Calculated properties

crystal, space group, theory, result, observed
Gd2BeB7, Pmc21, PBE, density 6.06 g/cm³; energy above competing phases 68 meV/atom; cohesive energy 5.96 eV/atom; states at Fermi level 0.15 per eV per atom, -
potassium manganese chloride, "Pnma, no. 62", r²SCAN+U+rVV10, density 2.74 g/cm³; energy above competing phases 7 meV/atom, KMnCl3 (tetragonal perovskite): density 2.67 g/cm³ (flotation in toluene)
silver bismuth sulfide, "Fd-3m, no. 227", PBE, density 6.98 g/cm³; cohesive energy 3.03 eV/atom, "AgBiS2 (matildite, P-3m1): density 6.9 g/cm³"
ZnAl7, "Fm-3m, no. 225", r²SCAN, density 3.35 g/cm³; energy above competing phases 20 meV/atom; cohesive energy 3.31 eV/atom; states at Fermi level 0.28 per eV per atom, -
Pb4HgS5, C2/m, r²SCAN+rVV10, density 7.61 g/cm³; energy above competing phases 12 meV/atom; cohesive energy 3.43 eV/atom, -
Y3Os2Si3, "Cmcm, no. 63", r²SCAN, density 7.89 g/cm³; cohesive energy 6.17 eV/atom; states at Fermi level 0.33 per eV per atom, -
V2(PO4)2F3, I4mm, r²SCAN+U, density 2.70 g/cm³; energy above competing phases 42 meV/atom, -
downeyite (selenium dioxide), -, r²SCAN, density 4.05 g/cm³; energy above competing phases -206 meV/atom; cohesive energy 3.44 eV/atom, density 4.15 g/cm³ (downeyite)
LuAuSn, F-43m, r²SCAN, density 11.32 g/cm³; energy above competing phases -163 meV/atom; cohesive energy 4.55 eV/atom, -
Tl2Cd3Te4, "Ibam, no. 72", r²SCAN+rVV10, density 6.93 g/cm³; energy above competing phases 53 meV/atom; cohesive energy 2.48 eV/atom, -
GdAuSn, "F-43m, no. 216", r²SCAN, density 10.23 g/cm³; energy above competing phases -159 meV/atom; cohesive energy 4.48 eV/atom, -
cubic cesium lead bromide, -, r²SCAN+rVV10, density 4.73 g/cm³; energy above competing phases 36 meV/atom; cohesive energy 3.12 eV/atom, "CsPbBr3 (orthorhombic, Pnma): density 4.86 g/cm³"
HfPd, "Pm-3m, no. 221", PBE, density 12.81 g/cm³; energy above competing phases 61 meV/atom; cohesive energy 5.66 eV/atom; states at Fermi level 0.91 per eV per atom, -
Cs2Ni2I3Br3, "P6_3/mmc, no. 194", r²SCAN+rVV10, density 5.05 g/cm³; energy above competing phases 42 meV/atom; cohesive energy 3.08 eV/atom, -
TaVB4, "Immm, no. 71", PBE, density 8.84 g/cm³; cohesive energy 7.11 eV/atom; states at Fermi level 0.42 per eV per atom, -
LiBi3O4I2, "Amm2, no. 38", r²SCAN+D4, density 7.64 g/cm³, -
LiCoSe2, "P-3m1, no. 164", r²SCAN+rVV10, density 5.68 g/cm³; energy above competing phases 14 meV/atom; cohesive energy 3.74 eV/atom, -
Sr3In, Fm-3m, r²SCAN, density 3.92 g/cm³; cohesive energy 2.13 eV/atom; states at Fermi level 0.68 per eV per atom, -
Fe2SiSe4, "P-42m, no. 111", r²SCAN, density 4.61 g/cm³; cohesive energy 3.85 eV/atom, -
Cs2NaGaBi2, "Ibam, no. 72", PBE, density 5.20 g/cm³; energy above competing phases -39 meV/atom; cohesive energy 2.09 eV/atom, -
EuBeSi2N4, P-62c, r²SCAN, density 4.74 g/cm³; energy above competing phases -43 meV/atom; cohesive energy 5.74 eV/atom, -
LiLuO2, Fd-3m, r²SCAN, density 7.48 g/cm³; energy above competing phases 93 meV/atom; cohesive energy 5.95 eV/atom, -
SrMn2Sb2, P-3m1, PBE, density 5.32 g/cm³; energy above competing phases 105 meV/atom; cohesive energy 3.27 eV/atom; states at Fermi level 0.10 per eV per atom, -
Rb3Mn4Fe2Sb6, "C2/m, no. 12", r²SCAN, density 4.99 g/cm³; cohesive energy 2.98 eV/atom; states at Fermi level 0.615 per eV per atom, -
NaMnI4, "Cc, no. 9", r²SCAN, density 4.22 g/cm³; energy above competing phases 89 meV/atom; cohesive energy 2.37 eV/atom, -
Ba3P2Se8, C2/c, r²SCAN+rVV10, density 4.82 g/cm³; energy above competing phases 14 meV/atom; cohesive energy 4.02 eV/atom, -
NaTlS2, "P6_3/mmc, no. 194", r²SCAN, density 5.35 g/cm³; cohesive energy 2.93 eV/atom, -
V2B3, "Cmcm, no. 63", r²SCAN, density 5.42 g/cm³; energy above competing phases -3 meV/atom; cohesive energy 6.43 eV/atom; states at Fermi level 0.39 per eV per atom, -
vacancy-ordered double perovskite Rb2SnBr6, Fm-3m, r²SCAN+rVV10, density 4.30 g/cm³; energy above competing phases -103 meV/atom; cohesive energy 2.96 eV/atom, -
CuMo2Cl7, "P-1, no. 2", r²SCAN+rVV10, density 3.87 g/cm³; cohesive energy 3.65 eV/atom, -
Ni2MnAl, "Fm-3m, no. 225", r²SCAN, density 6.91 g/cm³; energy above competing phases -16 meV/atom; cohesive energy 4.53 eV/atom; states at Fermi level 0.77 per eV per atom, -
Tl2TeI6, "P4/mnc, no. 128", r²SCAN+rVV10, density 5.99 g/cm³; energy above competing phases 21 meV/atom; cohesive energy 2.17 eV/atom, -